Calculated properties

In5As4Sb [I-4, No. 82] by PBEsol => ΔH_f -0.16 eV per atom
CaK2H3F [Immm, No. 71], under biaxial strain of -0.5% in the (001) plane by LDA => energy relative to the unstrained structure 0.216 meV per atom, average in-plane stress (tensile positive) -0.406 GPa